With r2SCAN+rVV10, we obtain for a full inhibitor layer of benzaldehyde (bound by benzaldehyde + H* → C7H7O*) on amorphous Si3N4 film surface with NH2 and NH site densities of 4.3 and 4.3 nm⁻², respectively (1.16 nm² periodic slab, molecular surface concentration 4.3 nm⁻²) (remark: this method missed its lab check on layers' densities and losses; one patch of a glass that a learned potential made; the slab has a lower form; this layer may not form) a mean reaction energy per molecule of -0.89 eV and a reaction energy of putting back the most weakly held molecule of -0.84 eV.

Calculations on a full inhibitor layer of butanoic acid (bound by nPrCOOH → C4H7O2* + ½ H2) on bare ruthenium(0001) (1.57 nm² periodic slab, molecular surface concentration 6.3 nm⁻²) with RPBE//r2SCAN+rVV10 (remark: r2SCAN+rVV10 missed its lab check on layers' densities and losses) yield a mean reaction energy per molecule of 0.20 eV and a reaction energy of putting back the most weakly held molecule of 1.45 eV.

Calculations on a full inhibitor layer of 2,2,6,6-tetramethyl-3,5-heptanedione (enol) (bound by Hthd → C11H19O2* + ½ H2) on bare tungsten(110) (1.48 nm² periodic slab, molecular surface concentration 1.3 nm⁻²) with rev-vdW-DF2//r2SCAN+rVV10 (remark: r2SCAN+rVV10 missed its lab check on layers' densities and losses; this form may be reached only by further steps) yield a mean reaction energy per molecule of -3.22 eV and a reaction energy of putting back the most weakly held molecule of -3.24 eV.

Calculations on a full inhibitor layer of phenylphosphonic acid (bound by PhPO3H2 → PC6H6O3* + ½ H2) on bare molybdenum(110) (1.54 nm² periodic slab, molecular surface concentration 2.0 nm⁻²) with RPBE//r2SCAN+rVV10 (remark: r2SCAN+rVV10 missed its lab check on layers' densities and losses) yield a mean reaction energy per molecule of -2.41 eV and a reaction energy of putting back the most weakly held molecule of -2.45 eV.

With r2SCAN+rVV10, we obtain for a full inhibitor layer of tris(dimethylamino)(methyl)silane (bound by SiMe(NMe2)3 + H* → SiC5H15N2* + C2H7N) on amorphous Al2O3 with 7.2×10¹⁴ OH/cm² (1.11 nm² periodic slab, molecular surface concentration 1.8 nm⁻²) (remark: this method missed its lab check on layers' densities and losses; one patch of a glass that a learned potential made; the full layer is bonded otherwise than a lone molecule; the slab has a lower form) a mean reaction energy per molecule of -1.46 eV and a reaction energy of putting back the most weakly held molecule of -1.39 eV.

Calculations on a full inhibitor layer of 1,2,4-triazole (bound by triazole + OH* → C2H2N3* + H2O) on amorphous SiO2 with 4.1 OH per nm² (1.45 nm² cell, 3.4 molecules per nm²) with ωB97M-V//r2SCAN+rVV10 (remark: r2SCAN+rVV10 missed its lab check on layers' densities and losses; one patch of a glass that a learned potential made; the full layer is unfavourable at 200 °C and 100 Pa; the slab has a lower form; this layer may not form) yield a mean reaction energy per molecule of 0.41 eV and a reaction energy of putting back the most weakly held molecule of 0.57 eV.

Calculations on a full inhibitor layer of aniline (bound by aniline → aniline*) on bare iridium(111) (1.59 nm² periodic slab, molecular surface concentration 1.3 nm⁻²) with rev-vdW-DF2//r2SCAN+rVV10 (remark: r2SCAN+rVV10 missed its lab check on layers' densities and losses; one more molecule would fit) yield a mean reaction energy per molecule of -2.23 eV and a reaction energy of putting back the most weakly held molecule of -1.97 eV.

With r2SCAN+rVV10, we obtain for a full inhibitor layer of (dimethylamino)dimethyl(octyl)silane (bound by SiMe2(nOct)(NMe2) → SiC12H28N* + ½ H2) on bare copper(111) (1.48 nm² periodic slab, molecular surface concentration 1.3 nm⁻²) (remark: this method missed its lab check on layers' densities and losses) a mean reaction energy per molecule of -1.00 eV and a reaction energy of putting back the most weakly held molecule of -0.95 eV.

With optB88-vdW//r2SCAN+rVV10, we obtain for a full inhibitor layer of butanethiol (bound by BuSH + OH* → C4H9S* + H2O) on amorphous HfO2 with 6.7×10¹⁴ OH/cm² (1.19 nm² periodic slab, molecular surface concentration 3.3 nm⁻²) (remark: r2SCAN+rVV10 missed its lab check on layers' densities and losses; one patch of a glass that a learned potential made) a mean reaction energy per molecule of -0.24 eV and a reaction energy of putting back the most weakly held molecule of -0.23 eV.

Calculations on a full inhibitor layer of aniline (bound by aniline + OH* → C6H6N* + H2O) on amorphous WO3 with 4.1 OH per nm² (a model of tungsten's native oxide) (1.46 nm² cell, 2.7 molecules per nm²) with optB88-vdW//r2SCAN+rVV10 (remark: r2SCAN+rVV10 missed its lab check on layers' densities and losses; one patch of a glass that a learned potential made; this layer may not form) yield a mean reaction energy per molecule of -0.15 eV and a reaction energy of putting back the most weakly held molecule of 0.02 eV.

With rev-vdW-DF2//r2SCAN+rVV10, we obtain for a full inhibitor layer of aniline (bound by aniline → C6H6N* + ½ H2) on clean TiN(100) (1.78 nm² periodic slab, molecular surface concentration 4.5 nm⁻²) (remark: r2SCAN+rVV10 missed its lab check on layers' densities and losses; its electronic state is in doubt) a mean reaction energy per molecule of -0.98 eV and a reaction energy of putting back the most weakly held molecule of -0.96 eV.

Calculations on a full inhibitor layer of acetic acid (bound by AcOH + OH* → C2H3O2* + H2O) on amorphous Ta2O5 with 4.7×10¹⁴ OH/cm² (1.27 nm² periodic slab, molecular surface concentration 3.9 nm⁻²) with r2SCAN+rVV10 (remark: this method missed its lab check on layers' densities and losses; one patch of a glass that a learned potential made; the slab has a lower form) yield a mean reaction energy per molecule of -0.27 eV and a reaction energy of putting back the most weakly held molecule of -0.03 eV.